Computed values

We ran PBEsol on cubic Sn$_3$SiC$_4$ in P$\bar{4}$3m, No. 215 (biaxially strained by +0.75% in the (001) plane) and found that its low-frequency dielectric constant is 13.3.
When Pt3NiGe2Si2 in Pm (-1.2% uniaxial strain along [001]) is calculated with revPBE, the average DOS within approximately ±0.4 eV of the Fermi level is 0.303 states/eV per atom, the E(ε) − E(0) is 0.757 meV atom⁻¹ and the tension-positive uniaxial stress is -1.565 GPa.
We ran EAM (force field) on cubic intermetallic TaW$_3$ in Fm$\bar{3}$m, No. 225 and found that its softest optical mode frequency at q = 0 (negative if unstable) is 168.3 cm-1.
We ran r2SCAN on trigonal platinum germanide (Pt$_2$Ge$_3$) in P$\bar{3}$m1, No. 164 (remark: doubtful: it includes the strain energy of another functional's geometry) and found that its ΔH$_f$ is -0.18 eV atom⁻¹.
We ran MACE-MPA-0 (machine-learned potential) on B3 MgO and found that its ΔH$_f$ is -2.74 eV atom⁻¹. As measured, MgO (rock salt, Fm-3m) has a formation enthalpy of -143.9 kcal/mol.
We ran PBEsol on orthorhombic intermetallic LuYIn$_4$Ga$_2$ in Pmm2, No. 25 (biaxially strained by +3% in the (001) plane) and found that its longest Y–neighbour distance in the first coordination sphere is 3.212 Å and its relative change in the (001) interplanar spacing is -2.287 %.
We ran LDA on ScGaAlInO6 in R3 (+0.75% uniaxial strain along [0001]) and found that its E(ε) − E(0) is 0.416 meV atom⁻¹ and its tension-positive uniaxial stress is 1.813 GPa.
When tetragonal gallium gold antimonide (GaAuSb) in P4/nmm, No. 129 is calculated with r2SCAN+rVV10, the DOS at the Fermi level is 0.498 states/eV per atom.
We ran PBE on monoclinic gallium aluminum sulfide (GaAlS$_3$) in C2/m, No. 12 and found that its ΔH$_f$ is -0.83 eV atom⁻¹.
When rhombohedral Hf$_3$SSe$_5$ in R3, No. 146 (biaxially strained by -1% in the (0001) plane) is calculated with rev-vdW-DF2 (remark: doubtful: the gap is so narrow that the bands may be inverted), the electron effective mass m* is 0.40 m_0.
We ran HSE06+D3(BJ) on InBP2 in P-4m2 and found that its theoretical direct gap E$_g$,dir is 1.161 eV.
We ran PBE on cubic intermetallic TaAl$_2$ in Fm$\bar{3}$m, No. 225 and found that its average DOS within approximately ±0.2 eV of the Fermi level is 1.065 states/eV per atom and its mean carrier speed at the Fermi energy is 3.587 10⁵ m/s.
When tetragonal lanthanum yttrium aluminum oxide (LaYAl$_2$O$_6$) in I$\bar{4}$2m, No. 121 is calculated with PBEsol (remark: without LO-TO splitting), the maximum zone-center phonon frequency (no LO-TO splitting) is 757 cm-1.
We ran PBE on trigonal intermetallic AgIn in P$\bar{3}$m1, No. 164 (biaxially strained by +2% in the (0001) plane) and found that its V/N is 22.4 A^3/atom.
When rhombohedral scandium ruthenium iron oxide (Sc$_2$RuFeO$_6$) in R3, No. 146 is calculated with vdW-DF-cx, the total magnetic moment per atom is 0.40 μ_B/atom.
When an atomically thin sheet of indium gallium selenide (InGaSe$_2$) is calculated with HSE06@PBE, the theoretical bandgap is 2.23 eV.
We ran PW91 on Hf2Zr2CN2 in R3m (+0.75% biaxial strain in the (0001) plane) and found that its average DOS within approximately ±0.2 eV of the Fermi level is 0.427 states/eV per atom.
We ran PET-OMat-S (machine-learned potential) on rhombohedral zinc tin nitride (ZnSnN$_2$) in R$\bar{3}$m, No. 166 (remark: without LO-TO splitting) and found that its maximum zone-center phonon frequency (no LO-TO splitting) is 523 cm-1.
We ran r2SCAN on hexagonal intermetallic Mg$_2$Pt in P6$_2$22, No. 180 (biaxially strained by +1% in the (10$\bar{1}$0) plane) and found that its c lattice constant is 13.29 Å, its density is 7.128 g cm⁻³, its mean nearest-neighbour distance is 2.727 Å, its distance from magnesium to the closest atom in its first coordination shell is 2.697 Å, its longest Mg–neighbour distance in the first coordination sphere is 3.571 Å and its relative change in the (10$\bar{1}$0) interplanar spacing is -0.725 %.
We ran GFN1-xTB (tight binding) on orthorhombic cobalt nickel silicide (Co$_2$NiSi$_6$) in Immm, No. 71 and found that its V/N is 14.0 A^3/atom.
When tetragonal Sn$_3$S$_2$Se in I4/mmm, No. 139 (using the Pb$_3$S$_2$Se cell parameters) is calculated with LDA, the theoretical bandgap is 0.00 eV.
We ran rev-vdW-DF2 on Sn2Ge2SSe3 in Pm and found that its lattice constant a is 4.464 Å, its cell parameter along the b axis is 3.985 Å, its c lattice constant is 11.16 Å, its density is 5.450 g cm⁻³, its mean nearest-neighbour distance is 2.642 Å and its conventional unit cell angle β is 90.14 °.
We ran PBEsol on trigonal HfSiCSn in P3m1, No. 156 and found that its DOS at the Fermi level is 0.680 states/eV per atom.
When tetragonal PbCsBr$_2$Cl in P4/mmm, No. 123 (biaxially strained by +2% in the (110) plane) is calculated with AM05, the E(ε) − E(0) is 3.672 meV atom⁻¹ and the average in-plane normal stress (+ tensile, − compressive) is 0.709 GPa.